* PtAu8(0 0 1) surface (I4/mmm), 6.1 Å film: DFT (r2SCAN) surface energy per unit area 1.2 J m⁻²
* ZrGeO4 (zirconium germanate) (I4_1/a), (1 0 1) surface plane, 4.4 Å film: SevenNet-0 (machine-learned potential) surface energy per unit area 0.9 J m⁻²
* cryolite-type sodium hexafluoroscandate(0 0 1) surface, 8.1 Å film: HISS (remark: doubtful: it includes the strain energy of another functional's geometry) surface energy per unit area 0.4 J m⁻²
* CsBF4 (cesium tetrafluoroborate) (Pnma), (0 1 0) surface plane, 8.7 Å film: DFT (LDA) (remark: doubtful: it includes the strain energy of another functional's geometry) surface energy per unit area 0.2 J m⁻²
* SrPtIn(10-10) surface (P-62m), 19.7 Å film: SevenNet-0 (machine-learned potential) surface energy per unit area 0.5 J m⁻²
* NbRhAu(1 1 0) surface (I4mm), 9.5 Å film: hybrid DFT (HSE06) (remark: doubtful: it includes the strain energy of another functional's geometry) surface energy per unit area 1.6 J m⁻²
* Cu2GeSTe2(1 0 0) surface (Imm2), 6.2 Å film: DFT (r2SCAN) surface energy per unit area 0.4 J m⁻²
* EuZnSbF(1 0 1) surface (P4/nmm), 7.7 Å film: DFT (PBEsol) surface energy per unit area 0.6 J m⁻²
* Sc2Zn2Al (P4/mbm), (100) surface, 6.7 Å film: DFT (PBEsol) surface energy per unit area 1.6 J m⁻²
* Cd6S2Se3Te (P31m), (10-10) surface, 6.4 Å film: hybrid DFT (HSE06) surface energy per unit area 0.3 J m⁻²
* Pb6Se5(0 1 0) surface (C2/m), 19.0 Å film: MACE-MPA-0 (machine-learned potential) surface energy per unit area 0.3 J m⁻²
* Co4Cu(1 0 1) surface (I4/m), 8.9 Å film: MEAM (force field) surface energy per unit area 2.0 J m⁻²
* LaPdIn(10-10) surface (P-62m), 6.6 Å film: DFT (r2SCAN) surface energy per unit area 1.1 J m⁻²
* Mg3In2Ga(0 1 0) surface (Cmmm), 13.6 Å film: DFT (PBEsol) surface energy per unit area 0.7 J m⁻²
* K2Li2SnTe4 (Fmm2), (110) surface, 17.3 Å film: MACE-MPA-0+D3(BJ) (machine-learned potential) surface energy per unit area 0.3 J m⁻²
* Sr4Sn2Bi5(1 0 0) surface (P2/m), 16.0 Å film: DFT (PBEsol) surface energy per unit area 0.6 J m⁻²
* Ta2AuAl(1 1 0) surface (P4mm), 4.0 Å film: r²SCAN+SOC (remark: doubtful: it includes the strain energy of another functional's geometry) surface energy per unit area 2.0 J m⁻²
* V2RhPt3(1 1 0) surface (Pmm2), 8.7 Å film: WC (remark: doubtful: it includes the strain energy of another functional's geometry) surface energy per unit area 2.5 J m⁻²
* VNi5(1 0 0) surface (Cmmm), 7.0 Å film: r²SCAN+rVV10 surface energy per unit area 3.1 J m⁻²
* SrNiF6(11-20) surface (R-3m), 7.1 Å film: DFT (PBEsol) surface energy per unit area 0.2 J m⁻²
* MgAg8Sn2(1 1 0) surface (C2/m), 3.9 Å film: DFT (r2SCAN) surface energy per unit area 0.9 J m⁻²
* ordered Hf0.25Zr0.5Ti0.25N(11-20) surface (P-6m2), 6.2 Å film: DFT (r2SCAN) surface energy per unit area 2.5 J m⁻²
* ordered In0.6Ga0.4As0.2Sb0.8(0 1 0) surface (Cm), 4.4 Å film: PBEsol+D3(BJ) (remark: doubtful: it includes the strain energy of another functional's geometry) surface energy per unit area 0.7 J m⁻²
* SnPtO4 (Cmmm), (100) surface, 6.5 Å film: rSCAN (remark: doubtful: it includes the strain energy of another functional's geometry) surface energy per unit area 1.5 J m⁻²
* TiAl8(0 0 1) surface (I4/mmm), 7.8 Å film: EAM (force field) surface energy per unit area 0.8 J m⁻²
* Cr8Rh(1 0 1) surface (I4/mmm), 5.4 Å film: DFT (r2SCAN) surface energy per unit area 3.3 J m⁻²
* BaMg3(10-11) surface (P6_3/mmc), 8.2 Å film: optPBE-vdW (remark: doubtful: it includes the strain energy of another functional's geometry) surface energy per unit area 0.5 J m⁻²
* Ru3Ir2Ni(11-20) surface (P3m1), 8.1 Å film: SOGGA (remark: doubtful: it includes the strain energy of another functional's geometry) surface energy per unit area 3.7 J m⁻²
* BaSn2O3(1 1 0) surface (C2/c), 10.0 Å film: hybrid DFT (HSE06) surface energy per unit area 0.4 J m⁻²
* Zr2NbAu(1 1 0) surface (P4/mmm), 4.8 Å film: DFT (r2SCAN) surface energy per unit area 1.7 J m⁻²
* Ca3Ga4Al2 (C2/m), (010) surface, 4.4 Å film: DFT (r2SCAN) surface energy per unit area 1.0 J m⁻²
* Pd5Ni(1 1 0) surface (P4/mmm), 3.8 Å film: EAM (force field) surface energy per unit area 1.7 J m⁻²